Computed values

Formula, Space group, System, Theory, ΔV/V0 [%]
W3ZrS7Te, P3m1, at 1 GPa, r²SCAN+D3(BJ), -2.116